First-principles data

compound	symmetry	case	functional	remark	result
gas-phase dissociation TiCpMe → TiMe + Cp	-	-	r²SCAN-D4//ωB97X-D3(BJ)	not checked against measurements	BDE at 0 K 4.10 eV
iridium (Ir)	Fm-3m, no. 225	freestanding 0.96 nm thick membrane with (100) surface orientation, made, 5-atomic-layer film with current flowing along [001] at 300 K	PBEsol on rescaled r²SCAN geometries	not checked against measurements	conductance per unit width in the ballistic limit (Fermi energy shifted by -0.2 eV) 21.7 G₀/nm; conductance per unit width in the ballistic limit (Fermi energy shifted by -0.1 eV) 21.8 G₀/nm; conductance per unit width in the ballistic limit (Fermi energy shifted by +0.1 eV) 21.8 G₀/nm; conductance per unit width in the ballistic limit (Fermi energy shifted by +0.2 eV) 22.6 G₀/nm
amorphous In-Ga-Zn oxide (In:Ga:Zn = 3:1:1)	-	O atom (bonded to 2 In, 1 Ga and 1 Zn; 3.39 Å from the defect) at an O vacancy (charge 0; the missing O was bonded to 3 In; nearest metals In at 1.9 Å, In at 1.9 Å, In at 2.0 Å, Ga at 3.5 Å and In at 3.8 Å)	r2SCAN meta-GGA	not checked against measurements; a learned potential made the glass; with the core hole its sign may differ	initial-state O 1s binding energy relative to the average for oxygen in the defect-free film 0.38 eV; ΔE<sub>B</sub>(O 1s, initial state) with respect to the same site in the defect-free cell -0.05 eV
zinc-blende GeSi	-	Mn atom occupying a Si lattice site, chemical potentials referenced to the elemental phases	HSE06 hybrid DFT	a hybrid suits this metal reservoir poorly; not checked against measurements	formation energy ΔE<sub>f</sub> with the Fermi level at the center of the bandgap 1.27 eV; defect charge state q (E<sub>F</sub> at midgap) -1 e; ΔE<sub>f</sub>(q = 0) with the Fermi energy at the VBM 1.36 eV; ΔE<sub>f</sub>(q = -1) with the Fermi energy at the VBM 1.82 eV; ΔE<sub>f</sub>(q = -2) with the Fermi energy at the VBM 2.65 eV
P at the (21-31) twin boundary in hcp Ru	-	1.07 solute atoms per nm²	RPBE	the same calculation in r2SCAN missed its lab check	minimum segregation energy over all sites, relative to the most stable bulk Ru site (negative if bound) -1.95 eV
gaseous InH3(SMe2)	-	name: (dimethyl sulfide)trihydridoindium	ωB97M-V//ωB97X-D3(BJ)	not checked against measurements; DFT may falsely share the charge between the ion's pieces	IE_ad (cation made up of loosely associated fragments) 8.26 eV
SiF4 adsorbed on Mo(321)	-	-	detailed balance with unit sticking on optB88-vdW//rev-vdW-DF2	the same calculation in rev-vdW-DF2 missed its lab check on binding energies	log10(k<sub>des</sub>/s⁻¹) at 200 °C 11.5; log10(k<sub>des</sub>/s⁻¹) at 300 °C 12.0; log10(k<sub>des</sub>/s⁻¹) at 400 °C 12.3
gas-phase reaction TiCp(OEt)3 → TiCp(OEt)2 + OEt	-	-	a collision-limit estimate on PBE0-D3(BJ)	not checked against measurements	upper limit of log10 k∞ (k∞ in s⁻¹) at 200 °C -15.6; upper limit of log10 k∞ (k∞ in s⁻¹) at 300 °C -9.3; upper limit of log10 k∞ (k∞ in s⁻¹) at 400 °C -4.8
process SiF<sub>2</sub>(CH<sub>2</sub>SiH<sub>3</sub>)<sub>2</sub> + H<sub>2</sub>O → SiH<sub>3</sub>(CH<sub>3</sub>) + SiF<sub>2</sub>(OH)(CH<sub>2</sub>SiH<sub>3</sub>) in the aqueous phase	-	1 M undissociated species in pure water, implicit solvent only	DLPNO-CCSD(T)/CBS//B3LYP-D4 plus ωB97M-V/SMD solvation	checked against only a few measurements	ΔG<sub>rxn</sub> at 25 °C -93.6 kJ mol⁻¹
anatase TiO2 with 1 Ba for Ti and 2 interstitial H in 8 formula units	-	lowest arrangement found, stress-free, space group P1, the ideal anatase cell's axes a ≤ b	DFT-LDA	the same calculation in PBEsol on the r2SCAN+rVV10 structure missed its lab check	high-frequency dielectric constant along a 5.84; clamped-ion permittivity along the b axis 5.95; optical-frequency dielectric constant for E ∥ c 5.53
reduced-density amorphous InGaZnO<sub>4</sub> (ρ = 5.24 g cm⁻³)	-	O atom (bonded to 2 Ga and 1 Zn at 1.81 to 2.01 Å), defect-free, melt-quenched sample 8	r2SCAN meta-GGA	such values missed their lab check; a learned potential made the glass	¹⁷O quadrupole coupling C_Q (eQV_zz/h) 4.89 MHz; EFG asymmetry parameter η 0.59
atomic H adsorbed on GaAs(110), with one OH on each top Ga and one H on each top As	-	coverage 0.74 per nm², reacted: OH2 (with OH from the surface, unbound)	RPBE-D3//r²SCAN+rVV10	not checked against measurements; the surface is metastable, as it has a lower form; other products may be lower	energy change on reactive adsorption of the gas-phase molecule (negative if exothermic) -1.62 eV
elementary step Rh(CH<sub>3</sub>C(O)CHC(CH<sub>2</sub>)O)(CO)<sub>2</sub>* → Rh(CO)<sub>2</sub>* + CH<sub>3</sub>C(O)CHC(CH<sub>2</sub>)O* over the Rh(111) slab	-	-	r²SCAN+rVV10//rev-vdW-DF2	the same calculation in rev-vdW-DF2 missed its lab check; DFT didn't follow the whole path; the slab's lower magnetic state isn't used	E<sub>TS</sub> − E<sub>IS</sub>, with the adsorbed reactant as initial state 1.09 eV
non-crystalline Ga-Zn oxide of metal composition Ga:Zn = 1:5	-	Ga atom (neighbours O at 1.80, 1.82, 1.83 and 1.93 Å; nearest metal Zn at 3.00 Å; 4.48 Å from the defect) at an O vacancy (charge +1; the missing O was bonded to 5 Zn; nearest metals Zn at 2.2 Å, Zn at 2.2 Å, Zn at 2.3 Å, Zn at 2.4 Å and Zn at 2.7 Å)	r2SCAN meta-GGA	not checked against measurements; a learned potential made the glass; it may ionize in a larger cell; this method's Ga and In couplings were 30 to 70% too small in two measured radicals; the isotropic part lacks core polarization; this form is never the stable one in HSE06	⁶⁹Ga isotropic hyperfine coupling constant 50.6 MHz; smallest-magnitude principal value of the ⁶⁹Ga hyperfine tensor 47.6 MHz; principal ⁶⁹Ga hyperfine coupling constant of intermediate magnitude 48.0 MHz; ⁶⁹Ga hyperfine principal value (largest in magnitude) 56.2 MHz
the gas-phase dissociative ionization e⁻ + MoCl(NH2) → Mo(NH2)⁺ + Cl + 2 e⁻	-	-	ωB97M-V//ωB97X-D3(BJ)	not checked against measurements	0 K thermochemical threshold energy 11.20 eV
Pt(acac)2 adsorbed on the Pt(111) surface	-	acac: acetylacetonate	rev-vdW-DF2	this method missed its lab check	energy of adsorption (negative = exothermic) -2.47 eV; ΔE<sub>form</sub> (ref. Pt(s), CH<sub>4</sub>(g), H<sub>2</sub>O(g), H<sub>2</sub>(g)) 9.79 eV
amorphous Ga-Zn oxide (Ga:Zn = 1:1)	-	O atom (bonded to 3 Zn; 2.93 Å from the defect) at an O vacancy holding one H (charge +1; as H on metal; the missing O was bonded to 1 Ga and 3 Zn; nearest metals Zn at 1.7 Å, Zn at 1.8 Å, Zn at 2.6 Å, Ga at 3.2 Å and Ga at 3.2 Å)	HSE06 on r²SCAN geometries	such values missed their lab check; a learned potential made the glass; includes a lasting rearrangement of the glass	¹⁷O quadrupole coupling C_Q (eQV_zz/h) 4.74 MHz
the gas-phase dissociative ionization e⁻ + GaMe → Ga + CH3⁺ + 2 e⁻	-	-	B2GP-PLYP-D3(BJ)//ωB97X-D3(BJ)	not checked against measurements	0 K thermochemical threshold energy 12.41 eV
isolated system of one neutral gallium atom and one neutral iridium atom	-	state: lowest found, ratio: interaction energy / unscreened nuclear repulsion energy	scalar-relativistic r²SCAN	not checked against measurements; lacks spin-orbit coupling, which matters here	screening function φ(1 Å) 0.00513; screening function φ(1.1 Å) 0.00352; screening function φ(1.2 Å) 0.00240; screening function φ(1.3 Å) 0.00161; screening function φ(1.4 Å) 0.00105; screening function φ(1.5 Å) 0.000655
removal of one hydrogen atom from an isolated TeHF molecule to leave TeF	-	-	r²SCAN-D4//ωB97X-D3(BJ)	not checked against measurements	BDE at 0 K 2.59 eV
O-O dimer formed by self-trapped holes (peroxide, defect charge +2) in an amorphous oxide with cation ratio In:Ga:Zn = 2:1:1	-	within a few Å of an O site at the valence band maximum, originally coordinated to three Zn (1.92, 1.98, 2.09 Å) and one In (2.13 Å)	HSE06 (relaxed in HSE06)	a learned potential made the glass; not checked against measurements, and a related check on crystals missed; one site in one model	correlation energy U -0.64 eV
atomic O adsorbed on hydroxylated hexagonal La2O3(0001), with 10.0 OH per nm²	-	surface concentration 0.83E14 cm-2	rev-vdW-DF2//r²SCAN+rVV10	not checked against measurements; one of several forms of this termination; the surface is metastable, as it has a lower form; a bond of the surface opens	adsorption energy, defined as E(adsorbate/surface) − E(surface) − E(free adsorbate) -1.87 eV; energy of adsorption from half an isolated O<sub>2</sub> molecule 1.21 eV
an isolated pair of neutral Si and In atoms	-	lowest electronic state found, relative to the separate atoms	scalar-relativistic r²SCAN	not checked against measurements	energy relative to the separated atoms at R = 2 Å -0.124 eV; energy relative to the separated atoms at R = 2.2 Å -1.682 eV
otherwise H-saturated Si(110)	-	reaction SnCl4(g) → SnCl3* + Cl* (dissociative adsorption) at two top atoms that surface each other across a trough (bare Si and bare Si), slab model with a 1.25 nm² lateral cell	r²SCAN+rVV10	-	Sn-Si bond length of the newly formed bond in the product 2.63 Å; Cl-Si bond length of the newly formed bond in the product 2.09 Å